First-principles data

| Compound | Space group | Theory | Remark | Formation energy from the elements [eV per atom] |
|---|---|---|---|---|
| Nb2Se5 | C2/m, No. 12 | MACE-MPA-0 (machine-learned potential) | doubtful: it relaxed to a cell whose proportions differ from the given one's by over 8% | -0.45 |